PET-OMat-S (machine-learned potential) run on chalcopyrite-type ZnGeP₂, substitutional niobium impurity at the germanium site, 1 in 8 finished: ΔE_sub = 0.57 eV
r2SCAN run on B1 Co6 Ta2 (space group Fm-3m, cubic), substitutional nitrogen impurity at the boron site, 1 in 4 finished: ΔE_sub = 0.95 eV